DFT results

## CuInP2S6-type monolayer of AgLaP2Se6, downward dipole, relaxed starting from a polar structure
r2SCAN+rVV10 results
remark: not checked against measurements; another form is lower than the polar one
distance from 6-fold coordinated lanthanum to the nearest selenium atom: 3.03 Å
max d(La-Se) for CN(La) = 6: 3.06 Å
distance from 6-fold coordinated silver to the nearest selenium atom: 2.73 Å
max d(Ag-Se) for CN(Ag) = 6: 3.18 Å